Crystal, Symmetry, System, Functional, Remark, Apparent carrier concentration from the magnitude of the mean Hall coefficient at 295 K [×10²² cm⁻³], "μ_Hall/ℓ (T = 295 K, MFP ℓ in nm) [cm² V⁻¹ s⁻¹]"
NaAuGe, Imm2, "r2SCAN structure, axes a < b < c", PBEsol + Boltzmann transport with a constant mean free path, the same calculation in r2SCAN missed its lab check; so anisotropic that a polycrystal's value can lie far from the mean, 2.32, 1.41
Mo2BC, "Cmcm, No. 63", "at the r2SCAN equilibrium geometry, lattice constants ordered c < a < b", r2SCAN + Boltzmann transport with a constant mean free path, this method missed its lab check; the lattice has imaginary phonons at 295 K in one or more functionals; so anisotropic that a polycrystal's value can lie far from the mean, 3.22, 1.73
Lu5Ge3C, "P6_3/mcm, No. 193", r2SCAN-optimized geometry, r2SCAN+SOC + Boltzmann transport with a constant mean free path, the same calculation in r2SCAN missed its lab check; so anisotropic that a polycrystal's value can lie far from the mean, 2.98, 0.749
Ir4Ba3Ge16, "I4/mmm, No. 139", r2SCAN-optimized geometry, r2SCAN + Boltzmann transport with a constant mean free path, "this method missed its lab check; the bands' parts of the mean Hall coefficient nearly cancel, so unequal scattering could change even its sign", 6.33, 0.405
In2Rh3S2, "R-3m, No. 166", r2SCAN-optimized geometry, r2SCAN+SOC + Boltzmann transport with a constant mean free path, the same calculation in r2SCAN missed its lab check, 1.21, 2.53
Heusler GaNbNi2, -, r2SCAN-optimized geometry, r2SCAN+SOC + Boltzmann transport with a constant mean free path, the same calculation in r2SCAN missed its lab check; the lattice has imaginary phonons at 295 K in one or more functionals, 2.07, 2.40
IrTiSi, "Pnma, No. 62", "r²SCAN meta-GGA geometry, axes labelled c, a, b from longest to shortest", PBEsol + Boltzmann transport with a constant mean free path, the same calculation in r2SCAN missed its lab check, 18.6, 0.192
PdZr2Sb3, "P-4m2, No. 115", r2SCAN-optimized geometry, PBEsol + Boltzmann transport with a constant mean free path, the same calculation in r2SCAN missed its lab check; so anisotropic that a polycrystal's value can lie far from the mean, 1.76, 1.82
SrNi12B6, R-3m, r2SCAN structure, r2SCAN + Boltzmann transport with a constant mean free path, "this method missed its lab check; the bands' parts of the mean Hall coefficient nearly cancel, so unequal scattering could change even its sign", 6.04, 0.726
GaNi2Y2, "Immm, No. 71", "r2SCAN-relaxed structure, a < b < c", HSE06 + Boltzmann transport with a constant mean free path, the same calculation in r2SCAN missed its lab check; so anisotropic that a polycrystal's value can lie far from the mean, 3.80, 1.05
Ga5Pd13, "C2/m, No. 12", "structure optimized with r2SCAN, axes chosen so that a > c > b", r2SCAN + Boltzmann transport with a constant mean free path, this method missed its lab check, 2.83, 1.01
L12 Al3Zr, Pm-3m, r2SCAN structure, HSE06 + Boltzmann transport with a constant mean free path, the same calculation in r2SCAN missed its lab check, 2.54, 2.50
Zn7Nb6, "R-3m, No. 166", r2SCAN-optimized geometry, r2SCAN + Boltzmann transport with a constant mean free path, "this method missed its lab check; the bands' parts of the mean Hall coefficient nearly cancel, so unequal scattering could change even its sign", 1.02, 1.93
MnP-type MoAs, -, "r²SCAN meta-GGA geometry, axes labelled c, a, b from longest to shortest", r2SCAN+SOC + Boltzmann transport with a constant mean free path, the same calculation in r2SCAN missed its lab check, 2.17, 1.50
Cd4Pt2Ba, "P4_2/mnm, No. 136", r2SCAN-optimized geometry, HSE06 + Boltzmann transport with a constant mean free path, the same calculation in r2SCAN missed its lab check, 10.2, 0.346
Ag2BaGe2, "I4/mmm, No. 139", r2SCAN-optimized geometry, r2SCAN + Boltzmann transport with a constant mean free path, "this method missed its lab check; the bands' parts of the mean Hall coefficient nearly cancel, so unequal scattering could change even its sign", 19.5, 0.209